DFT results

formula, functional, remark, "formation energy (against CH4(g), SiH4(g), HBr(g) and H2(g)) [eV]"
adsorbed SiBr(CH3)2 on Mo(110), r²SCAN+rVV10//rev-vdW-DF2, "the same calculation in rev-vdW-DF2 missed its lab check; some starts fell apart, so it may be short-lived", -0.11